Computed values

Compound, System, Functional, Remark, Kinetic energy of the departing fragment along the normal (at 140.45 fs) [eV], Kinetic energy of the departing fragment along the normal (at 171.56 fs) [eV], Kinetic energy of the departing fragment along the normal (at 201.56 fs) [eV], Kinetic energy of the departing fragment along the normal (at 231.56 fs) [eV], Kinetic energy of the departing fragment along the normal (at 266.17 fs) [eV], Kinetic energy of the departing fragment along the normal (at 303.17 fs) [eV]
"fluorinated monoclinic HfO2(001), with 7.6 bridging F per nm², then modified (O replaced by 2 F: 0.9 per nm²)", "recoil ejection of HfF from the surface, kick along the outward normal to the group HfF as a whole, which has 3 Hf-O and 3 Hf-F bonds to the surface and whose Hf lies 1.70 Å below the highest atom, 1.06 nm² cell at 0 K, one trajectory after a recoil of 16.03 eV, the departing fragment being the kicked atoms with any ligands that hung on them, less any that have broken away", r2SCAN molecular dynamics, "may be off, as the trajectory didn't conserve energy well", 2.71, 2.61, 2.65, 2.60, 2.10, 1.76